| Formula | Symmetry | Case | Theory | Remark | Result |
|---|---|---|---|---|---|
| H loss from SiH2I2* to give SiHI2* and H* on Si-terminated C49-TiSi2(021) (a axis shortest, b axis longest) | - | - | RPBE//rev-vdW-DF2 | it probably has a faster way to split; the saddle is mainly another motion than the bond's breaking; further bonds break past the saddle; the reactant is unbound in this method, so this means little | activation barrier from the adsorbed reactant 0.40 eV |
| diamond cubic Si | Fd-3m | As on Si's site next to interstitial Cl, in its lowest form at each charge | DFT-HSE06 | the pair may not be bound | transition level above the valence band top at a hydrostatic volume change of -1.5% (+2/0) 0.436 eV; transition level above the valence band top at a hydrostatic volume change of +1.5% (+2/0) 0.456 eV; transition level above the valence band top at +2% biaxial strain in the (001) plane in the most favourable orientation (+2/0) 0.277 eV; transition level above the valence band top at -1% strain under uniaxial stress along [110] in the most favourable orientation (+2/0) 0.361 eV; transition level above the valence band top at +1% strain under uniaxial stress along [110] in the most favourable orientation (+2/0) 0.396 eV |
| pair of neutral Kr and Tl atoms in vacuum | - | head-on impact, CM-frame energies, lowest electronic state obtained | scalar-relativistic MP2 | not checked against measurements | distance of closest approach (at 300 eV) 0.970 Å; distance of closest approach (at 1000 eV) 0.718 Å; distance of closest approach (at 3000 eV) 0.522 Å |
| amorphous Al2O3 with 7.2×10¹⁴ OH/cm² | - | reaction [C6H6N]* + Mo(cht)(CO)3 → [C6H6N]Mo(cht)(CO)2* + CO (Mo(cht)(CO)3 = tricarbonyl(cycloheptatriene)molybdenum) at a full inhibitor layer of aniline (bound by aniline + OH* → C6H6N* + H2O; 4.5 per nm²), less one molecule per cell,, 1.11 nm² supercell, gas pressure 10 Pa | transition-state theory on ωB97M-V//r2SCAN+rVV10 | not checked against measurements; a spectator ligand has slipped on or left its metal; from a constrained structure, not a true saddle; one patch of a glass that a learned potential made; the slab has a lower form; with estimated vibrations | log10 of the net rate per site in s⁻¹, ignoring competing reactions (150 °C) -17.6; log10 of the net rate per site in s⁻¹, ignoring competing reactions (250 °C) -14.7; log10 of the net rate per site in s⁻¹, ignoring competing reactions (350 °C) -12.7 |
| clean (111) surface of iridium | - | C atom (in CH3; bonded to 3 H, and to Ir of the surface) of the adsorbed product of the step GaMe3 → GaMe2* + Me*, θ = 0.98 nm⁻² | PBEsol ΔSCF on r2SCAN+rVV10 geometries | its lab check passed, but had no case like this; the product may have lower forms | core-level C 1s binding energy (from the Fermi level, calibrated to one measured line) 282.82 eV |
| amorphous SiO2 with 4.1×10¹⁴ OH/cm² | - | reaction C8H11O3Si* + H* → C8H12O3Si at a full inhibitor layer of trimethoxy(phenyl)silane (bound by SiPh(OMe)3 + H* → SiC8H11O2* + CH4O; 2.1 per nm²), 1.45 nm² of surface per supercell | transition-state theory on r2SCAN+rVV10 | this method missed its lab check on layers' densities and losses; one patch of a glass that a learned potential made; the reference surface relaxed to a lower form; the slab has a lower form; with estimated vibrations | log10 of the net rate per site in s⁻¹, ignoring competing reactions (150 °C) -14.0; log10 of the net rate per site in s⁻¹, ignoring competing reactions (250 °C) -7.7; log10 of the net rate per site in s⁻¹, ignoring competing reactions (350 °C) -3.4; log10 of the net rate per site in s⁻¹, ignoring competing reactions (450 °C) -0.4 |
| near-interface Si dangling-bond defect (two Ge neighbors, one O neighbor) in HfO2/SiO2/strained Si0.75Ge0.25(001) (lattice-matched in plane to Si) | - | 0.4 Å into the Si0.75Ge0.25 from interface 4, the lower (001) face of Si0.75Ge0.25 against SiO2, total charge 0, reaction: among the atoms of Si-H + HCl, a step that breaks Si-H, O-H and Hf-Cl and forms Si-Cl and H-H | r2SCAN+rVV10 | one path at one site in one model; the products have a lower arrangement; not checked against measurements | reaction energy (final less initial state) 1.14 eV |
| Ce-substituted Pbca Hf0.5Zr0.5O2 (antipolar orthorhombic), Ce/(all cations) = 6.25% | - | coherent with the (001) plane of the polar phase at -3% biaxial strain, in its own most stable orientation, one SQS supercell (Hf15Zr15Ce2O64) | r2SCAN+rVV10 | not checked against measurements | shortest edge of the pseudocubic cell 4.915 Å; middle edge of the pseudocubic cell 5.112 Å; longest edge of the pseudocubic cell 5.306 Å |
| Mo(110)–amorphous SiO2–Mo(110) junction with O added at an areal density of 1.8 nm⁻² | - | Si atom (bonded to 2 O at 1.66 to 1.70 Å and 3 Mo at 2.63 to 2.80 Å; 3.3 Å from the defect's centre; 2.4 Å into the amorphous SiO2 from the electrode's outer plane) at Cl on O's site (2.0 Å into the amorphous SiO2 from the electrode's outer plane) in a stack | PBEsol ΔSCF on r2SCAN geometries | atoms' shifts narrowly missed their lab check; one small model of the interface; the stack has a lower, rebuilt form; includes a wider rearrangement of the stack; atoms move off their sites; the oxide's binding energies are probably too high | core-level Si 2p binding energy (from the Fermi level, calibrated to one measured line) 100.74 eV |
| CH3C(CH)N* → CH3CN* + CH* on Mo(110) | - | - | RPBE//rev-vdW-DF2 | not checked against measurements | reaction energy (each species adsorbed separately) -0.64 eV |
| amorphous 2:1:2 indium-gallium-zinc oxide | - | O atom (bonded to 2 In and 2 Zn; 2.48 Å from the defect) at an O vacancy (charge +2; the missing O was bonded to 3 In; nearest metals In at 2.5 Å, In at 2.5 Å, In at 2.5 Å, In at 3.3 Å and Zn at 3.4 Å) | HSE06 on r2SCAN geometries | such values missed their lab check; a learned potential made the glass; includes a lasting rearrangement of the glass | quadrupole coupling C_Q of ¹⁷O -1.90 MHz |
| gas-phase reaction Si(CH3)3(OH) → Si(CH2)(CH3)2(OH) + H | - | - | a collision-limit estimate on r2SCAN-D4//PBE0-D3(BJ) with Lindemann falloff | not checked against measurements | log10 of an upper bound on the rate constant in s⁻¹ (300 °C, in 100 Pa of N2) -19.6 |
| amorphous InGaZnO4 | - | O atom (neighbours Ga at 1.88 Å (which has 5 O), Zn at 2.08 Å (4 O), In at 2.12 Å (5 O), Zn at 2.44 Å (5 O)), defect-free, quenched sample 7, 1 eV broadening, energy scale calibrated to ZnO's measured peak | LAK with a full core hole on r2SCAN geometries | not checked against measurements; a learned potential made the glass | peak cross-section of the O K-edge absorption (1st of 2 peaks) 1.08 Mb; peak cross-section of the O K-edge absorption (2nd of 2 peaks) 0.77 Mb |
| Sn(OMe)4 adsorbed on bare Cu(111) | - | coverage 1.14 per nm², intact | r2SCAN+rVV10 | partly dissociated, with a bond stretched by over 18% | net Bader charge on the adsorbate -0.85 e; work function change on adsorption -0.70 eV |
| gaseous W(OH)2Cl2 | - | - | PW6B95-D3(BJ)//ωB97X-D3(BJ) | strong spin-orbit coupling is left out | energy of the singlet relative to the triplet 23.8 kJ/mol |
| wurtzite AlN with Sc on 33.3% of the cation sites, with the dopants confined to every second basal plane | - | stress-free, Al32Sc16N48 cell, uniform polarization reversal through the layered hexagonal structure | DFT-r2SCAN | not checked against measurements | switching barrier 116.4 meV per formula unit; energy of the reversed state relative to the start, with the dopants left in place 0.0 meV per formula unit |
| reaction Rh(CO)* → Rh* + CO* on Rh(111) precovered with 9.9 AlCl per nm² | - | slab area 1.01 × 10⁻¹⁴ cm² per cell | optB88-vdW//rev-vdW-DF2 | this method puts whole depositions too far uphill; the surface itself rearranges; the layer rearranges into a higher form than its reference, and a lower one may exist; an adsorbed state may be short-lived | reaction energy (each species adsorbed separately) 0.94 eV |
| interstitial B at the Σ7 (321)[-111] symmetric tilt grain boundary in CsCl-type NiAl | - | GB solute coverage = 3.26 atoms nm⁻² | PBEsol + Landauer transport | the same calculation in r2SCAN missed its lab check on pure metals' clean boundaries; may not be converged | specific resistance added to the clean boundary's -0.062 fΩ m²; specific resistance 0.648 fΩ m²; mean electron reflection probability 40.5 %; Landauer conductance per area 0.6252 ×10¹⁵ S/m² |
| CCHCH(O)CC* → CCCHO* + CHC* on Ru(10-15) | - | - | RPBE//rev-vdW-DF2 | not checked against measurements | reaction energy (each species adsorbed separately) -1.02 eV |
| [SbOCl2(OH)3]²⁻ in aqueous solution | - | singlet octahedral complex | ωB97M-V/SMD//B3LYP-D4 with no outer waters | - | intrinsic atomic orbital charge on Sb 2.13 e; mean intrinsic atomic orbital charge per Cl ligand -0.61 e; mean intrinsic atomic orbital charge per hydroxide ligand -0.57 e; intrinsic atomic orbital charge on the oxo ligand -1.20 e; intrinsic atomic orbital charge on the most positive H 0.390 e |
| Si3N4 (trisilicon tetranitride) | - | N primary knock-on atom (PKA), β-Si3N4-type cell of 182 atoms at 0 K, struck atom on a triad axis and bound to 3 Si atoms, momentum transfer ∥ [-0.17 -0.01 0.19 -1], 70° from the direction toward a bonded atom, along a line at a perpendicular distance of 1.2 Å from the N atom 3.8 Å in front | r2SCAN molecular dynamics | not checked against measurements | threshold displacement energy (for any lasting damage) 15.0 eV; threshold displacement energy (for a Frenkel pair, not necessarily of the struck atom) 15.0 eV |
| amorphous HfO2 with 6.7×10¹⁴ OH/cm² | - | tetrakis(ethylmethylamido)hafnium adsorbed on a full inhibitor layer of butylphosphonic acid (bound by BuPO3H2 + OH* → PC4H10O3* + H2O; 3.3 per nm²), 1.19 nm² of surface per supercell | transition-state theory on ωB97M-V//r2SCAN+rVV10 | not checked against measurements; one patch of a glass that a learned potential made; with estimated vibrations | log10 of the rate constant of molecular desorption in s⁻¹ (150 °C) 11.0; log10 of the rate constant of molecular desorption in s⁻¹ (250 °C) 12.8 |
| amorphous In-Ga-Zn oxide (In:Ga:Zn = 1:1:2) | - | O atom (bonded to 4 Zn at 1.93 to 2.04 Å), defect-free, quenched sample 5 | DFT-r2SCAN | such values missed their lab check; a learned potential made the glass | quadrupole coupling C_Q of ¹⁷O 1.59 MHz; field-gradient asymmetry η 0.58 |
| gaseous In(NHMe)3 | - | name: tris(methylamido)indium | B2GP-PLYP-D3(BJ)//ωB97X-D3(BJ) | not checked against measurements | vertical ionization energy 8.07 eV; adiabatic ionization energy 7.51 eV; adiabatic electron affinity 0.51 eV; anion vertical detachment energy 1.17 eV |
| Ru(0001) (bare) versus SiOCH, represented by methylated amorphous SiO2 with 2.8 Si–CH3 and 1.4 OH per nm² | - | initial uptake of tricarbonyl(2,3-dimethylbutadiene)ruthenium after the inhibitor 3-hexyne (100 Pa; a layer with a one-molecule gap in each cell wherever it stays), partial pressure of the precursor: 10 Pa | transition-state theory on r2SCAN+rVV10 (no better than guessing on published processes) | this method missed its lab check on sticking probabilities; first steps on ideal surfaces, not a film's selectivity; one patch of a glass that a learned potential made; the slab may have a lower form; this approach missed its lab check on selectivity; uptake on Ru(0001) is rough; uptake on SiOCH may be too low | log10 of the uptake rate on Ru(0001) over that on SiOCH (150 °C) -2.4 |
| boron-doped SiGe (F-43m) with a dopant concentration of 7.3×10²⁰ atoms/cm³ (3.12% of the silicon replaced) | - | ordered alloy, neutral dopants in a periodic supercell, undoped r2SCAN lattice parameters | DFT-r2SCAN | not checked against measurements | change from spin-orbit coupling in the Fermi level's depth in the band (undoped host with as many holes in rigid bands) 0.055 eV |
| the gas-phase dissociative ionization e⁻ + GaMe2Br → GaMeBr⁺ + CH3 + 2 e⁻ | - | - | r2SCAN-D4//ωB97X-D3(BJ) | not checked against measurements | thermochemical threshold energy at 0 K 9.88 eV |
| aqueous SiH2(SiH3)–F + H2O reaction (Si–F cleavage, cluster model of Si following a halogen etch) | - | neat H₂O, associative path, 3 added explicit H₂O | ωB97M-V/SMD//B3LYP-D4 | this method missed its lab check; no saddle was found, so a constrained structure stands in for it | Gibbs energy of the first transition state relative to the separated reactants (Si-O forms, 25 °C) 22.5 kJ/mol |
| an isolated pair of neutral Ne and Ir atoms | - | lowest electronic state found, relative to the separate atoms | scalar-relativistic r2SCAN | not checked against measurements; lacks spin-orbit coupling, which matters here | interaction energy (1.5 Å apart) 8.089 eV; interaction energy (1.6 Å apart) 5.134 eV; interaction energy (1.8 Å apart) 2.411 eV; interaction energy (2 Å apart) 1.079 eV; interaction energy (2.2 Å apart) 0.467 eV; interaction energy (2.4 Å apart) 0.202 eV |
| thermal-mode ALD of NiSi, step 1 NiCl2, step 2 SiH3CH3, on the NiSi(111) growth surface with both Ni and Si in the terminating layer | - | doses: 10 Pa for 2 s then 100 Pa for 10 s, with 5 s purges | a mean-field microkinetic model on r2SCAN+rVV10//rev-vdW-DF2 (worse than guessing on published processes) | this model missed its lab check; growth from the precursor alone may be false; saturation is unsure, as dense layers rebuild the surface; self-limited growth, off the film's composition, with solid C favoured | net Ni growth per cycle (200 °C) 3.2 atoms/nm²; net Si growth per cycle (200 °C) 0.00 atoms/nm²; net Ni growth per cycle (300 °C) 8.5 atoms/nm²; net Si growth per cycle (300 °C) 0.30 atoms/nm²; net Ni growth per cycle (400 °C) 7.2 atoms/nm²; net Si growth per cycle (400 °C) 1.8 atoms/nm² |
| (NH2 + H)/AlN(10-10) (one Al-NH2 bond per top Al, one N-H bond per top N) | - | surface N atom (bonded to 2 H and Al, and to Hf of the adsorbate; 0.1 Å above the adsorbate-free surface's top heavy atom) beside the adsorbed product of the step N-H* + HfCl4 → N-HfCl3* + HCl, θ = 1.08 nm⁻² | r2SCAN ΔSCF on r2SCAN+rVV10 geometries | its lab check passed, but had no case like this; the product may have lower forms | core-level N 1s binding energy (from the vacuum level of the adsorbate-free surface, calibrated to one measured line) 402.89 eV; core-level N 1s binding-energy shift (relative to the substrate's own line) 2.02 eV; initial-state part of the N 1s shift (relative to the substrate's own line) 1.11 eV; final-state (screening) part of the N 1s shift (relative to the substrate's own line) 0.91 eV |
| gaseous Zr(C6H8B)(C7H7) (C6H8B has SMILES CB1C=C[CH-]C=C1, C7H7 has SMILES C1=CC=C[CH-]C=C1) | - | from the crystal with space group Pbca, 8 formula units per primitive cell | r2SCAN on an unrelaxed geometry taken from a crystal | - | energy of the S = 1 state relative to the S = 0 state 188 kJ/mol |